Task: estimate the r²SCAN result for Al2 Co2 Fe1 Ir1 Mn2 (P4̄m2).
Answer: ε1 at 633 nm 7.2 and dielectric loss factor ε″ at 633 nm wavelength 23

Q: What does r²SCAN give for β-AgVO3 (Cm)?
A: The mean Bader effective charge QB of Ag is 0.79 e, the mean Bader effective charge QB of V is 2.28 e and the mean Bader effective charge QB of O is -1.02 e.